DFT results

LC-ωPBE + transition-state theory with a kT/h prefactor predicts that a near-interface Ga dangling bond backed by three N, Al$_{2}$O$_{3}$ on Al$_{0.25}$Ga$_{0.75}$N(0001) (0.9 Å into the Al0.25Ga0.75N from interface 1, the Ga face, (0001), of Al0.25Ga0.75N against Al2O3, total charge 0, reaction: Ga• + HCl → Ga-Cl + H) (remark: one path at one site in one model; not checked against measurements) has a log10 of the zero-point-corrected reverse rate per second (at 125 °C) of 3.7 and a log10 of the zero-point-corrected reverse rate per second (at 400 °C) of 7.7. r2SCAN + transition-state theory with a kT/h prefactor predicts that a regular As-As bond near the interface of Al2O3 on As-terminated In0.5Ga0.5As(001) (1.2 Å into the In0.5Ga0.5As from interface 1, the upper As-terminated (001) face of In0.5Ga0.5As against Al2O3, total charge 0, reaction: among the atoms of As-As + HF, a step that breaks As-As, Al-O and F-H and forms As-As, As-H, Al-F and Al-F) (remark: one path at one site in one model; a more direct path may be much lower; an end point may not be fully relaxed; not checked against measurements) has a log10 of the zero-point-corrected reverse rate per second (at 125 °C) of -10.6 and a log10 of the zero-point-corrected reverse rate per second (at 400 °C) of -0.8.